DFT results

As substituting for Te (site 4 of 4) in WMo3Se4Te4 (space group Pm) (12.5% As) was studied in vdW-DF-cx (remark: doubtful), where its total spin moment per cell equals 0.226 μB and its largest single-site spin moment (m_max) equals 0.042 μB.
Within DFT (PBEsol), a Ba_{K} center in K2PdCl4 (potassium chloropalladite) (space group P4/mmm) (+0.75% biaxial strain in the (001) plane, 1/8 doping) (remark: doubtful: the moment doesn't fit the electron count, so bands are partly filled on this k-mesh) is found to have a total spin moment per cell of 0.510 μB and a largest single-site spin moment (m_max) of 0.071 μB.